Relaxed structures from a DFT study of these cases:
- tetrakis(dimethylamido)hafnium adsorbed on a full inhibitor layer of butanal (bound by butanal → C4H7O* + ½ H2; 6.1 per nm²) on bare Co(0001)
- the reaction Hf(NMe2)4 → C8H23HfN4* + H* (by C-H scission; Hf(NMe2)4 = tetrakis(dimethylamido)hafnium) at a full inhibitor layer of butanal (bound by butanal → C4H7O* + ½ H2; 6.1 per nm²) on bare Co(0001)
- the reaction Hf(NMe2)4 → Hf(NMe2)3* + NMe2* (Hf(NMe2)4 = tetrakis(dimethylamido)hafnium) at a full inhibitor layer of butanal (bound by butanal → C4H7O* + ½ H2; 6.1 per nm²) on bare Co(0001)
- the reaction [C4H7O]* + Hf(NMe2)4 → NMe2* + [C4H7O]Hf(NMe2)3* (Hf(NMe2)4 = tetrakis(dimethylamido)hafnium) at a full inhibitor layer of butanal (bound by butanal → C4H7O* + ½ H2; 6.1 per nm²) on bare Co(0001)
- tetrakis(dimethylamido)hafnium adsorbed on a full inhibitor layer of butanal (bound by butanal → C4H7O* + ½ H2; 6.1 per nm²), less one molecule per cell, on bare Co(0001)
- the reaction Hf(NMe2)4 → C8H23HfN4* + H* (by C-H scission; Hf(NMe2)4 = tetrakis(dimethylamido)hafnium) at a full inhibitor layer of butanal (bound by butanal → C4H7O* + ½ H2; 6.1 per nm²), less one molecule per cell, on bare Co(0001)
- the reaction [C4H7O]* + Hf(NMe2)4 → NMe2* + [C4H7O]Hf(NMe2)3* (Hf(NMe2)4 = tetrakis(dimethylamido)hafnium) at a full inhibitor layer of butanal (bound by butanal → C4H7O* + ½ H2; 6.1 per nm²), less one molecule per cell, on bare Co(0001)
- the reaction Hf(NMe2)4 → Hf(NMe2)3* + NMe2* (Hf(NMe2)4 = tetrakis(dimethylamido)hafnium) at a full inhibitor layer of butanal (bound by butanal → C4H7O* + ½ H2; 6.1 per nm²), less one molecule per cell, on bare Co(0001)

They can include metastable forms and reference structures, such as a clean host or a free molecule. Learned potentials proposed many of the starting structures, and made any amorphous part.

A slab (C40Co112H80HfN4O8, net moment 198 μB), relaxed in r2SCAN+rVV10 with the first 56 atoms held:
245
Lattice="13.0347 0 0 -6.5174 11.2884 0 0 0 32.5" pbc="T T F"
Co 3.724 0.537 6
Co 10.242 0.537 6
Co -0.466 1.344 6
Co 6.052 1.344 6
Co 1.862 2.15 6
Co 8.38 2.15 6
Co 4.19 2.957 6
Co 10.707 2.957 6
Co 0 3.763 6
Co 6.517 3.763 6
Co 2.328 4.569 6
Co 8.845 4.569 6
Co -1.862 5.375 6
Co 4.655 5.375 6
Co 0.465 6.182 6
Co 6.983 6.182 6
Co -3.724 6.988 6
Co 2.793 6.988 6
Co -1.397 7.794 6
Co 5.121 7.794 6
Co 0.931 8.601 6
Co 7.448 8.601 6
Co -3.259 9.407 6
Co 3.259 9.407 6
Co -0.931 10.213 6
Co 5.586 10.213 6
Co -5.121 11.02 6
Co 1.397 11.02 6
Co 5.121 0.269 8.001
Co 11.638 0.269 8.001
Co 0.931 1.075 8.001
Co 7.448 1.075 8.001
Co 3.259 1.881 8.001
Co 9.776 1.881 8.001
Co -0.931 2.688 8.001
Co 5.586 2.688 8.001
Co 1.397 3.494 8.001
Co 7.914 3.494 8.001
Co 3.724 4.3 8.001
Co 10.242 4.3 8.001
Co -0.465 5.107 8.001
Co 6.052 5.107 8.001
Co 1.862 5.913 8.001
Co 8.38 5.913 8.001
Co -2.328 6.719 8.001
Co 4.19 6.719 8.001
Co 0 7.526 8.001
Co 6.517 7.526 8.001
Co -4.19 8.332 8.001
Co 2.328 8.332 8.001
Co -1.862 9.138 8.001
Co 4.655 9.138 8.001
Co 0.466 9.945 8.001
Co 6.983 9.945 8.001
Co -3.724 10.751 8.001
Co 2.793 10.751 8.001
Co 6.052 1.356 10.034
Co 8.393 2.156 10.041
Co -0.009 3.766 10.018
Co 2.343 4.57 10.014
Co -1.862 5.361 10.042
Co 6.98 6.178 10.043
Co -1.387 7.783 10.043
Co -3.253 9.398 10.035
Co -0.904 10.205 10.037
Co 5.592 10.206 10.019
Co -5.105 11.03 10.047
Co 3.739 0.542 10.067
Co 10.247 0.54 10.064
Co -0.442 1.355 10.07
Co 1.877 2.148 10.071
Co 4.203 2.948 10.06
Co 10.721 2.967 10.086
Co 6.522 3.764 10.083
Co 8.845 4.578 10.087
Co 4.658 5.386 10.075
Co 0.449 6.175 10.062
Co -3.725 7.004 10.073
Co 2.813 7.004 10.058
Co 5.142 7.798 10.078
Co 0.942 8.587 10.067
Co 7.467 8.603 10.094
Co 3.27 9.428 10.104
Co 1.416 11.02 10.097
Co 1.382 3.532 11.947
Co 3.703 4.31 11.948
Co 1.837 5.91 11.896
Co -2.324 6.719 11.942
Co -1.847 9.112 11.947
Co -3.687 10.702 11.937
Co 5.136 0.237 11.961
Co 11.715 0.238 12.017
Co 7.389 1.112 11.973
Co 3.272 1.837 12.046
Co 9.746 1.893 11.975
Co 5.56 2.688 12.046
Co 7.914 3.444 12.04
Co -0.483 5.049 12.04
Co 8.386 5.913 12.007
Co 6.553 7.484 12.038
Co 2.34 8.302 12.018
Co 4.703 9.119 12.033
Co 6.983 9.987 12
Co 0.972 1.037 12.057
Co -0.925 2.644 12.059
Co 10.26 4.296 12.085
Co 6.048 5.102 12.053
Co 4.226 6.721 12.093
Co -0.023 7.496 12.054
Co -4.171 8.338 12.122
Co 0.461 9.89 12.059
Co 2.821 10.722 12.13
C 7.14 0.117 13.558
O 10.425 0.878 13.603
C 11.471 1.683 13.569
C 2.039 2.966 13.582
C 9.101 5.192 13.608
C -5.352 9.335 13.621
O 2.078 1.67 13.731
C 3.98 8.585 13.661
O 1.548 10.469 13.698
O 8.986 3.896 13.75
C 5.687 4.496 13.783
C -0.108 6.83 13.797
O 3.23 7.527 13.783
O 7.556 8.036 13.751
O 5.41 3.284 14.002
O -0.307 5.608 14.028
H 2.953 4.623 14.55
H -2.902 6.806 14.534
H 5.515 1.001 14.665
H 6.404 6.27 14.724
H 0.629 8.635 14.658
H 4.996 10.119 14.739
H -4.773 11.11 14.661
C 6.404 0.391 14.838
C 2.272 3.801 14.811
C 9.494 5.968 14.84
H -2.934 9.308 14.823
C -0.98 2.013 14.923
H -0.609 3.045 14.896
C 4.239 9.357 14.935
C -4.945 10.057 14.88
H -0.085 1.386 15.044
H 1.317 4.311 15.003
C 5.8 5.4 14.989
C 0.091 7.744 14.984
H 3.301 9.896 15.135
H 4.787 5.792 15.168
H 8.575 6.454 15.192
H -0.916 8.085 15.269
H -0.423 10.718 15.27
H 7.615 2.079 15.384
H -1.966 4.731 15.601
C -3.715 9.467 15.58
H 7.228 10.005 15.563
C 7.357 1.104 15.808
H 1.762 6.715 15.838
H 8.289 0.532 15.861
H 10.177 2.353 15.904
H 3.727 2.621 15.859
H 7.298 4.244 15.993
C -2.898 5.17 15.965
H 5.578 8.029 15.968
H -3.959 8.485 15.992
H 10.82 0.747 16.143
C 11.101 1.802 16.093
C 2.746 3.065 16.057
C 4.615 8.515 16.15
H 3.623 0.065 16.248
H 9.483 4.341 16.245
C 6.332 4.7 16.234
C 0.799 7.108 16.176
H 2.066 2.235 16.272
H 3.877 7.717 16.282
H 5.666 3.877 16.499
H 0.223 6.257 16.55
C -3.198 10.391 16.67
H -2.006 6.904 16.935
H 1.595 8.988 16.896
H 3.441 4.877 17.032
H 7.135 6.496 17.149
C 6.753 1.251 17.193
H 5.801 1.784 17.151
C -2.631 6.042 17.185
H -2.332 9.963 17.185
C 2.81 4.01 17.25
C 1.014 8.141 17.274
H 5.471 10.13 17.329
C 11.736 2.239 17.403
H -1.004 3.292 17.366
C 6.486 5.654 17.408
C 4.693 9.365 17.411
H -3.961 10.585 17.429
H 1.815 4.387 17.502
H 6.56 0.273 17.642
H -0.398 1.656 17.616
H -3.564 6.426 17.605
H 0.06 8.538 17.634
H 3.747 9.879 17.6
H 5.522 6.071 17.714
H 7.417 1.806 17.861
H -2.121 5.481 17.972
H 3.215 3.517 18.135
H 1.548 7.722 18.131
H 11.052 2.113 18.245
H 6.922 5.15 18.273
H 4.921 8.753 18.287
H 1.649 1.123 18.538
H 4.05 1.248 18.455
H 7.226 8.684 18.739
H -4.051 8.589 18.896
H 7.988 7.21 19.374
C 8.037 8.308 19.383
C 4.084 1.132 19.548
H -0.911 7.458 19.496
C 1.705 0.998 19.632
H 5.025 0.63 19.79
H 0.849 0.393 19.944
N 2.949 0.377 20.029
H 4.122 2.144 19.984
H 1.587 2.003 20.069
H -2.494 7.056 20.177
H 0.193 9.637 20.28
C -1.533 7.524 20.4
N -5.066 8.84 20.729
N -1.72 8.891 20.832
H 5.862 8.882 20.883
Hf -3.431 9.955 21.141
H -1.039 6.92 21.176
C -0.465 9.536 21.158
C 6.747 8.489 21.408
H 6.62 7.398 21.479
H -0.635 10.544 21.557
H 0.092 8.978 21.925
H 6.749 8.896 22.42
H 1.806 0.908 22.757
N -3.518 10.502 23.098
C 2.308 0.392 23.579
H -2.298 8.937 23.785
H 2.999 1.107 24.049
C -2.831 9.811 24.169
H 1.547 0.135 24.33
H -2.097 10.461 24.668
H -3.532 9.463 24.942

A slab (C32Co112H56O8, net moment 198 μB), relaxed in r2SCAN+rVV10 with the first 56 atoms held:
208
Lattice="13.0347 0 0 -6.5174 11.2884 0 0 0 25" pbc="T T F"
Co 3.724 0.537 6
Co 10.242 0.537 6
Co -0.466 1.344 6
Co 6.052 1.344 6
Co 1.862 2.15 6
Co 8.38 2.15 6
Co 4.19 2.957 6
Co 10.707 2.957 6
Co 0 3.763 6
Co 6.517 3.763 6
Co 2.328 4.569 6
Co 8.845 4.569 6
Co -1.862 5.375 6
Co 4.655 5.375 6
Co 0.465 6.182 6
Co 6.983 6.182 6
Co -3.724 6.988 6
Co 2.793 6.988 6
Co -1.397 7.794 6
Co 5.121 7.794 6
Co 0.931 8.601 6
Co 7.448 8.601 6
Co -3.259 9.407 6
Co 3.259 9.407 6
Co -0.931 10.213 6
Co 5.586 10.213 6
Co -5.121 11.02 6
Co 1.397 11.02 6
Co 5.121 0.269 8.001
Co 11.638 0.269 8.001
Co 0.931 1.075 8.001
Co 7.448 1.075 8.001
Co 3.259 1.881 8.001
Co 9.776 1.881 8.001
Co -0.931 2.688 8.001
Co 5.586 2.688 8.001
Co 1.397 3.494 8.001
Co 7.914 3.494 8.001
Co 3.724 4.3 8.001
Co 10.242 4.3 8.001
Co -0.465 5.107 8.001
Co 6.052 5.107 8.001
Co 1.862 5.913 8.001
Co 8.38 5.913 8.001
Co -2.328 6.719 8.001
Co 4.19 6.719 8.001
Co 0 7.526 8.001
Co 6.517 7.526 8.001
Co -4.19 8.332 8.001
Co 2.328 8.332 8.001
Co -1.862 9.138 8.001
Co 4.655 9.138 8.001
Co 0.466 9.945 8.001
Co 6.983 9.945 8.001
Co -3.724 10.751 8.001
Co 2.793 10.751 8.001
Co 6.052 1.356 10.035
Co 8.392 2.157 10.039
Co -0.009 3.767 10.018
Co 2.344 4.572 10.013
Co -1.861 5.361 10.042
Co 6.98 6.178 10.043
Co -1.383 7.783 10.044
Co -3.251 9.398 10.036
Co -0.902 10.206 10.039
Co 5.592 10.208 10.013
Co -5.104 11.031 10.043
Co 3.741 0.542 10.067
Co 10.247 0.539 10.069
Co -0.443 1.355 10.069
Co 1.877 2.149 10.069
Co 4.205 2.949 10.061
Co 10.721 2.968 10.085
Co 6.522 3.765 10.083
Co 8.846 4.579 10.088
Co 4.66 5.389 10.076
Co 0.45 6.178 10.063
Co -3.725 7.004 10.071
Co 2.814 7.005 10.058
Co 5.14 7.802 10.077
Co 0.944 8.589 10.069
Co 7.469 8.605 10.093
Co 3.269 9.431 10.108
Co 1.417 11.021 10.103
Co 1.383 3.533 11.946
Co 3.703 4.31 11.947
Co 1.84 5.911 11.897
Co -2.323 6.72 11.941
Co -1.847 9.111 11.948
Co -3.687 10.701 11.935
Co 5.137 0.238 11.964
Co 11.717 0.242 12.015
Co 7.382 1.116 11.974
Co 3.271 1.837 12.043
Co 9.743 1.895 11.972
Co 5.56 2.692 12.049
Co 7.916 3.448 12.042
Co -0.482 5.05 12.038
Co 8.387 5.914 12.007
Co 6.553 7.485 12.033
Co 2.345 8.304 12.021
Co 4.702 9.124 12.034
Co 6.98 9.988 11.994
Co 0.97 1.037 12.051
Co -0.928 2.644 12.06
Co 10.261 4.3 12.082
Co 6.05 5.102 12.056
Co 4.23 6.719 12.09
Co -0.02 7.5 12.061
Co -4.168 8.341 12.123
Co 0.463 9.886 12.063
Co 2.817 10.729 12.15
C 7.083 0.117 13.557
O 10.4 0.883 13.606
C 11.455 1.677 13.565
C 2.041 2.96 13.578
C 9.112 5.193 13.606
C -5.354 9.336 13.61
O 2.078 1.661 13.718
O 7.555 8.035 13.743
C 3.958 8.598 13.658
O 1.514 10.495 13.715
O 8.991 3.899 13.755
C 5.702 4.488 13.786
C -0.083 6.819 13.8
O 3.234 7.518 13.773
O 5.416 3.279 14.007
O -0.297 5.597 14.021
H -2.89 6.814 14.518
H 5.381 0.925 14.608
H 2.957 4.605 14.567
H 6.405 6.275 14.709
H 0.697 8.598 14.688
H 4.898 10.176 14.737
H -4.801 11.116 14.657
C 6.289 0.35 14.813
C 2.281 3.776 14.819
C 9.508 5.977 14.832
C -0.993 2.015 14.916
H -0.631 3.05 14.884
H -2.921 9.407 14.861
C 4.203 9.359 14.939
C -4.965 10.062 14.872
H -0.092 1.397 15.033
H 1.326 4.278 15.031
C 5.823 5.396 14.987
C 0.147 7.71 15.002
H 4.805 5.766 15.181
H 8.588 6.464 15.182
H 3.239 9.822 15.199
H -0.519 10.659 15.219
H -0.853 8.064 15.3
H 7.403 2.077 15.433
H 7.199 9.999 15.541
H -1.948 4.752 15.605
C -3.742 9.482 15.587
C 7.161 1.09 15.836
H 3.739 2.553 15.799
H 1.816 6.656 15.823
H 5.664 8.064 15.833
H 8.109 0.551 15.939
H 10.173 2.353 15.916
H -3.959 8.466 15.922
C 2.772 3.007 16.037
H 7.373 4.301 15.981
C -2.88 5.194 15.966
H 10.816 0.746 16.146
C 11.098 1.801 16.094
C 4.702 8.508 16.104
H 2.083 2.183 16.246
C 6.391 4.716 16.228
C 0.849 7.031 16.173
H 9.504 4.367 16.259
H 4.008 7.681 16.276
H 3.473 0.062 16.432
H 5.762 3.865 16.498
H 0.273 6.162 16.502
C -3.318 10.347 16.764
H -1.974 6.935 16.902
H 1.615 8.885 16.988
H 5.499 1.687 17.099
H 3.541 4.765 17.053
H 7.119 6.547 17.142
C 6.477 1.206 17.189
C -2.609 6.087 17.171
H 5.555 10.162 17.225
C 2.888 3.911 17.256
C 1.055 8.007 17.322
H -2.455 9.918 17.28
C -1.286 2.237 17.399
H -1.002 3.292 17.362
C 6.509 5.677 17.402
C 4.855 9.335 17.373
H 1.911 4.309 17.543
H -4.127 10.445 17.493
H 6.316 0.22 17.633
H -0.377 1.661 17.596
H -3.538 6.49 17.581
H 5.528 6.049 17.709
H 0.097 8.36 17.716
H 3.899 9.768 17.679
H 7.076 1.796 17.887
H -2.106 5.536 17.97
H 3.298 3.375 18.115
H 1.607 7.549 18.146
H 11.076 2.1 18.248
H 5.229 8.727 18.199
H 6.97 5.193 18.266

A slab (C32Co112H56O8, net moment 197.8 μB), relaxed in r2SCAN+rVV10 with the first 56 atoms held:
208
Lattice="13.0347 0 0 -6.5174 11.2884 0 0 0 25" pbc="T T F"
Co 3.724 0.537 6
Co 10.242 0.537 6
Co -0.466 1.344 6
Co 6.052 1.344 6
Co 1.862 2.15 6
Co 8.38 2.15 6
Co 4.19 2.957 6
Co 10.707 2.957 6
Co 0 3.763 6
Co 6.517 3.763 6
Co 2.328 4.569 6
Co 8.845 4.569 6
Co -1.862 5.375 6
Co 4.655 5.375 6
Co 0.465 6.182 6
Co 6.983 6.182 6
Co -3.724 6.988 6
Co 2.793 6.988 6
Co -1.397 7.794 6
Co 5.121 7.794 6
Co 0.931 8.601 6
Co 7.448 8.601 6
Co -3.259 9.407 6
Co 3.259 9.407 6
Co -0.931 10.213 6
Co 5.586 10.213 6
Co -5.121 11.02 6
Co 1.397 11.02 6
Co 5.121 0.269 8.001
Co 11.638 0.269 8.001
Co 0.931 1.075 8.001
Co 7.448 1.075 8.001
Co 3.259 1.881 8.001
Co 9.776 1.881 8.001
Co -0.931 2.688 8.001
Co 5.586 2.688 8.001
Co 1.397 3.494 8.001
Co 7.914 3.494 8.001
Co 3.724 4.3 8.001
Co 10.242 4.3 8.001
Co -0.465 5.107 8.001
Co 6.052 5.107 8.001
Co 1.862 5.913 8.001
Co 8.38 5.913 8.001
Co -2.328 6.719 8.001
Co 4.19 6.719 8.001
Co 0 7.526 8.001
Co 6.517 7.526 8.001
Co -4.19 8.332 8.001
Co 2.328 8.332 8.001
Co -1.862 9.138 8.001
Co 4.655 9.138 8.001
Co 0.466 9.945 8.001
Co 6.983 9.945 8.001
Co -3.724 10.751 8.001
Co 2.793 10.751 8.001
Co 3.723 0.533 10.047
Co 10.255 0.533 10.049
Co 6.05 1.347 10.018
Co 8.396 2.155 10.015
Co 10.703 2.96 10.049
Co 0.004 3.766 10.013
Co 2.81 6.984 10.044
Co -1.391 7.777 10.009
Co -3.26 9.397 10.018
Co -0.898 10.21 10.034
Co 5.588 10.196 10.026
Co -0.443 1.351 10.091
Co 1.861 2.148 10.098
Co 4.197 2.937 10.061
Co 6.506 3.75 10.066
Co 2.337 4.583 10.057
Co 8.865 4.589 10.053
Co -1.843 5.383 10.083
Co 4.662 5.374 10.065
Co 0.471 6.186 10.078
Co 6.987 6.175 10.072
Co -3.708 7.005 10.104
Co 5.135 7.79 10.091
Co 0.947 8.614 10.056
Co 7.463 8.598 10.094
Co 3.28 9.428 10.087
Co -5.129 11.05 10.079
Co 1.412 11.015 10.083
Co 5.143 0.256 11.924
Co 7.458 1.128 11.933
Co 9.783 1.872 11.945
Co 7.925 3.501 11.909
Co 2.345 8.322 11.927
Co -1.846 9.124 11.92
Co -3.701 10.697 11.934
Co 11.638 0.194 11.99
Co -0.937 2.719 12.001
Co 1.412 3.518 11.969
Co 3.711 4.272 11.967
Co 6.049 5.068 12.035
Co 1.83 5.927 12.013
Co 8.388 5.914 12.019
Co 4.184 6.675 12.029
Co -0.029 7.599 12.004
Co 6.98 9.948 11.981
Co 3.294 1.806 12.053
Co 5.597 2.637 12.056
Co 10.322 4.275 12.059
Co -0.429 5.069 12.06
Co -2.306 6.701 12.068
Co 6.55 7.48 12.06
Co -4.153 8.346 12.135
Co 4.663 9.096 12.091
Co 0.455 9.942 12.09
Co 2.815 10.744 12.115
Co 0.924 1.021 12.215
C 2.352 3.002 13.543
C 8.15 0.566 13.571
C -3.041 5.877 13.594
C -5.276 9.343 13.606
O 2.19 1.714 13.75
C -0.789 2.002 13.694
O 9.165 4.862 13.684
C 0.565 6.975 13.657
O 12.438 0.734 13.8
C 6.107 4.411 13.79
O 0.566 5.684 13.774
O 7.606 8.052 13.791
C 4.365 8.358 13.792
O 1.528 10.562 13.757
O 5.906 3.183 13.992
O 3.99 7.17 14.001
H 3.456 4.618 14.42
H 8.881 2.351 14.481
H -4.322 11.041 14.466
H 1.583 8.556 14.643
C 2.782 3.809 14.741
H 6.979 6.124 14.708
H -2.079 7.416 14.703
C 8.404 1.412 14.789
H -0.296 3.714 14.817
H 5.154 10.101 14.753
C -4.888 10.171 14.805
C -2.757 6.581 14.894
C 0.882 7.759 14.905
C -0.827 2.773 14.983
C 6.366 5.271 15
C 4.573 9.217 15.016
H 7.402 1.714 15.132
H 11.159 3.064 15.129
H 1.88 4.349 15.06
H -3.724 7.015 15.174
H -0.037 8.307 15.164
H -5.825 10.597 15.19
H 5.391 5.704 15.262
H 3.568 9.584 15.263
H -3.184 9.102 15.541
H 10.185 0.519 15.581
H 4.302 2.555 15.6
H -1.267 5.302 15.758
H 2.337 6.479 15.809
C 9.174 0.754 15.926
C 3.366 3.026 15.911
H 7.936 4.11 15.87
H 6.143 8.067 15.921
C -4.125 9.492 15.934
H 0.7 1.632 15.959
C -2.232 5.725 16.041
C 1.403 6.966 16.097
C -0.286 2.036 16.203
H 2.683 2.217 16.177
C 6.981 4.537 16.187
H 10.12 4.888 16.215
C 5.173 8.48 16.211
H 2.181 11.09 16.178
H -4.691 8.64 16.321
H 12.114 1.175 16.428
H 0.699 6.17 16.357
H 6.346 3.698 16.48
H 4.537 7.629 16.47
H 3.313 0.012 16.689
H 9.684 2.613 16.925
H 4.239 4.769 16.878
C 3.59 3.925 17.122
H 7.816 6.329 17.073
H -1.419 7.408 17.138
H 2.353 8.659 17.06
C -3.824 10.478 17.056
C 9.232 1.645 17.159
H 0.428 3.823 17.199
H 5.987 10.245 17.174
C -2.077 6.552 17.311
C 1.639 7.868 17.301
C -0.195 2.951 17.416
C 7.198 5.475 17.366
C 5.335 9.401 17.412
H 8.23 1.841 17.549
H 2.646 4.337 17.486
H -4.741 10.91 17.465
H 0.714 8.35 17.627
H -1.18 3.319 17.713
H 6.25 5.872 17.739
H -3.038 6.941 17.654
H 4.373 9.811 17.731
H 4.054 3.376 17.944
H -3.288 9.994 17.876
H 9.824 1.188 17.955
H -1.644 5.96 18.12
H 2.041 7.306 18.147
H 7.7 4.969 18.194
H 0.243 2.435 18.274
H 5.774 8.873 18.262

A slab (C40Co112H80HfN4O8, net moment 198.2 μB), relaxed in r2SCAN+rVV10 with the first 56 atoms held:
245
Lattice="13.0347 0 0 -6.5174 11.2884 0 0 0 32.5" pbc="T T F"
Co 3.724 0.537 6
Co 10.242 0.537 6
Co -0.466 1.344 6
Co 6.052 1.344 6
Co 1.862 2.15 6
Co 8.38 2.15 6
Co 4.19 2.957 6
Co 10.707 2.957 6
Co 0 3.763 6
Co 6.517 3.763 6
Co 2.328 4.569 6
Co 8.845 4.569 6
Co -1.862 5.375 6
Co 4.655 5.375 6
Co 0.465 6.182 6
Co 6.983 6.182 6
Co -3.724 6.988 6
Co 2.793 6.988 6
Co -1.397 7.794 6
Co 5.121 7.794 6
Co 0.931 8.601 6
Co 7.448 8.601 6
Co -3.259 9.407 6
Co 3.259 9.407 6
Co -0.931 10.213 6
Co 5.586 10.213 6
Co -5.121 11.02 6
Co 1.397 11.02 6
Co 5.121 0.269 8.001
Co 11.638 0.269 8.001
Co 0.931 1.075 8.001
Co 7.448 1.075 8.001
Co 3.259 1.881 8.001
Co 9.776 1.881 8.001
Co -0.931 2.688 8.001
Co 5.586 2.688 8.001
Co 1.397 3.494 8.001
Co 7.914 3.494 8.001
Co 3.724 4.3 8.001
Co 10.242 4.3 8.001
Co -0.465 5.107 8.001
Co 6.052 5.107 8.001
Co 1.862 5.913 8.001
Co 8.38 5.913 8.001
Co -2.328 6.719 8.001
Co 4.19 6.719 8.001
Co 0 7.526 8.001
Co 6.517 7.526 8.001
Co -4.19 8.332 8.001
Co 2.328 8.332 8.001
Co -1.862 9.138 8.001
Co 4.655 9.138 8.001
Co 0.466 9.945 8.001
Co 6.983 9.945 8.001
Co -3.724 10.751 8.001
Co 2.793 10.751 8.001
Co 6.04 1.342 10.035
Co 8.388 2.152 10.015
Co 4.656 5.375 10.034
Co 2.816 6.984 10.025
Co -1.388 7.794 10.038
Co -3.248 9.403 10.048
Co -0.9 10.214 10.05
Co 5.581 10.213 10.008
Co -5.1 11.022 10.029
Co 3.721 0.544 10.066
Co 10.252 0.529 10.055
Co -0.475 1.352 10.057
Co 1.879 2.162 10.062
Co 4.201 2.962 10.096
Co 10.705 2.97 10.056
Co 0.007 3.775 10.07
Co 6.502 3.757 10.061
Co 2.337 4.561 10.075
Co 8.861 4.591 10.054
Co -1.849 5.385 10.092
Co 0.451 6.195 10.056
Co 6.986 6.18 10.076
Co -3.711 7.012 10.106
Co 5.139 7.797 10.083
Co 0.939 8.615 10.066
Co 7.464 8.599 10.09
Co 3.279 9.427 10.074
Co 1.407 11.013 10.086
Co 0.918 1.067 11.901
Co 7.452 1.109 11.947
Co 9.769 1.873 11.935
Co 7.911 3.5 11.899
Co 1.848 5.927 11.912
Co 2.359 8.312 11.913
Co 6.97 9.994 11.939
Co 11.64 0.232 12.02
Co 5.138 0.251 11.98
Co -0.941 2.682 12.041
Co 6.035 5.067 12.027
Co 8.385 5.908 12.025
Co 4.202 6.684 12.009
Co 0.005 7.549 12.038
Co -1.837 9.124 11.981
Co -3.716 10.714 12.002
Co 3.305 1.847 12.058
Co 5.606 2.635 12.056
Co 1.403 3.489 12.057
Co 3.707 4.286 12.084
Co 10.305 4.271 12.069
Co -0.435 5.096 12.067
Co -2.323 6.71 12.069
Co 6.545 7.502 12.055
Co -4.177 8.337 12.129
Co 4.68 9.126 12.069
Co 0.483 9.916 12.088
Co 2.81 10.735 12.105
H -2.295 10.481 12.989
C 8.169 0.553 13.578
C 2.735 3.706 13.629
C -3.082 5.983 13.634
C -5.37 9.47 13.579
O 2.316 2.452 13.703
O 9.218 4.899 13.709
C -0.994 2.031 13.786
C 6.079 4.423 13.783
C 0.265 6.931 13.782
O 7.586 8.18 13.8
C 4.362 8.425 13.771
O 1.563 10.551 13.789
O 11.943 0.783 13.966
O 5.958 3.187 14.013
O -0.003 5.723 14.029
O 4.007 7.222 13.963
H 8.944 2.349 14.444
H -4.563 11.263 14.427
H 1.831 8.004 14.641
H 6.777 6.236 14.681
C 8.462 1.419 14.777
H -0.487 3.83 14.813
H 2.962 5.478 14.81
H -2.187 7.517 14.826
H 4.955 10.214 14.79
C -5.058 10.345 14.769
C 2.617 4.449 14.933
C 0.791 7.787 14.916
H 0.293 8.758 14.858
C -0.942 2.868 15.038
C 6.263 5.322 14.985
C -2.886 6.686 14.956
C 4.494 9.257 15.021
H 7.473 1.749 15.131
H -3.869 7.135 15.147
H 1.546 4.494 15.16
H -6.031 10.685 15.15
H 11.042 3.089 15.275
H 5.25 5.645 15.259
H 3.458 9.481 15.308
H -3.276 9.402 15.484
H 10.271 0.611 15.601
H 4.389 3.609 15.782
C 9.241 0.778 15.918
H 5.304 1.582 15.863
H 0.771 1.954 15.943
H 7.995 4.443 15.867
H 6.242 8.349 15.868
C -4.254 9.689 15.88
H -1.416 10.5 15.871
H -1.454 5.491 16.018
C 3.353 3.764 16.081
C -2.483 5.824 16.15
H 2.307 11.079 16.135
C -0.259 2.195 16.226
H 2.927 2.768 16.241
C 6.967 4.663 16.164
H 9.931 4.926 16.183
C 5.215 8.562 16.172
H -4.741 8.763 16.196
H 0.315 10.577 16.198
H 0.961 6.127 16.271
C 0.754 7.197 16.322
H 12.282 1.244 16.445
H 6.508 3.696 16.381
H 4.755 7.589 16.364
H -0.25 7.29 16.74
C -0.669 10.514 16.671
H 2.903 0.266 16.782
H 2.778 7.719 16.849
C 5.365 1.51 16.946
H 9.589 2.638 16.989
C -4.088 10.612 17.074
C 9.198 1.633 17.174
H 3.69 5.586 17.204
H 7.319 6.544 17.186
C 1.771 7.861 17.241
H -0.733 9.578 17.227
H 0.196 4.052 17.252
H 1.604 8.939 17.32
H 5.644 10.393 17.252
C 3.298 4.578 17.365
C 6.945 5.541 17.407
H -2.141 7.573 17.396
C 5.2 9.41 17.436
H 8.17 1.744 17.528
H 5.172 2.391 17.546
C -0.273 3.087 17.46
C -2.63 6.596 17.457
H -5.057 10.854 17.521
N 5.628 0.365 17.557
H 2.275 4.682 17.735
H -3.678 6.785 17.692
H -1.296 3.289 17.789
H 5.928 5.658 17.791
H 4.177 9.577 17.786
H -3.463 10.147 17.844
H 9.791 1.187 17.978
H 3.892 4.118 18.161
H 7.563 5.121 18.206
H 1.743 7.438 18.248
H 5.761 8.935 18.245
H 0.263 2.626 18.294
H -2.188 6.05 18.295
H 2.891 0.593 19.206
H 2.61 2.333 19.195
H -0.73 8.02 19.226
H 0.477 9.275 19.503
Hf 5.621 0.322 19.704
H 8.727 2.342 19.75
H 7.011 2.741 19.693
C 2.944 1.496 19.824
C -0.404 8.785 19.943
H -3.066 8.409 20.034
N -1.451 9.754 20.218
N 4.293 1.703 20.324
C 7.776 2.214 20.28
N 7.436 0.81 20.446
H 9.418 0.086 20.519
H 2.222 1.376 20.643
H 4.115 3.789 20.62
C -2.656 9.147 20.737
H -0.065 8.274 20.855
H -3.418 9.908 20.914
C 8.49 0.075 21.107
H 7.855 2.729 21.248
C 4.387 2.875 21.167
H 1.682 10.323 21.262
H 5.401 2.995 21.55
H -2.468 8.629 21.687
H 3.709 2.797 22.028
H 8.72 0.507 22.091
